When C4H4Cl2 [P-1] is calculated with GW (G₀W₀@HSE06), the calculated band gap is 5.7 eV.